{"compound": "Ru(0001) whose terrace holds 1.0 F atoms per nm²", "system": "etch step *RuF4 + *F → RuF5(g) (the Ru is an adatom, and takes F from the terrace), 1.01 nm² supercell", "method": "rev-vdW-DF2//r²SCAN+rVV10", "remark": "not checked against measurements; its electronic state is in doubt; other bonds change too; the open-shell product is less sure", "net reaction energy after product desorption [eV]": 4.71}
{"compound": "clean (110) facet of Mo", "system": "reaction [C2H5O]* + Hf(NMe2)4 → NMe2* + [C2H5O]Hf(NMe2)3 (Hf(NMe2)4 = tetrakis(dimethylamido)hafnium) at a full inhibitor layer of ethanol (bound by EtOH → C2H5O* + ½ H2; 5.9 per nm²), less one molecule per cell,, surface cell area 1.54 nm²", "method": "r²SCAN+rVV10", "remark": "not checked against measurements; the reference layer relaxed to a lower form", "reaction energy from the separated reactants to the adsorbed products [eV]": -0.47}